NiVO(PO4) in C2/c by r2SCAN+U → largest atomic moment 1.72 μB, magnetisation 0.53 T, lead of parallel spins over the best other order 3.2 meV per magnetic atom
Ta5GeB2 in I4/mcm by DFT (PBE) → energy of formation -0.59 eV per atom
CaB4O7 (calcium tetraborate) in Pnma by DFT (r2SCAN) → density 3.35 g/cm³, energy above competing phases 17 meV/atom, cohesive energy 6.68 eV/atom
LiNiI3 in P6322 by r2SCAN+rVV10 → largest atomic moment 1.42 μB, magnetisation 0.00 T, lead of parallel spins over the best other order -18 meV per magnetic atom
PbZrF6 in Cmme by DD-r2SCANH with spin-orbit coupling → calculated band gap 7.90 eV
RuVF6 in P-1 by r2SCAN+U → energy of formation -2.52 eV per atom
Rb2Gd4Pd2O9 in C2/m by DFT (r2SCAN) → volume 15.5 Å³ per atom
ZnSnP2 (zinc tin phosphide) in R3m by DFT (r2SCAN) → net moment 0.00 μB per atom
CoBe4Al in F-43m by DFT (PBE) → density 3.82 g/cm³, energy above competing phases -125 meV/atom, cohesive energy 4.24 eV/atom
Ru7B3 in P63mc by DFT (r2SCAN) → energy of formation -0.14 eV per atom
KGe (potassium germanide) in C2/c by hybrid DFT (HSE06) → calculated least direct gap 1.56 eV
CeB2C2 in P4/mbm by DFT (PBEsol) → PBEsol gap of the bands other than f, at the valence in the Hubbard-I limit 0.0 eV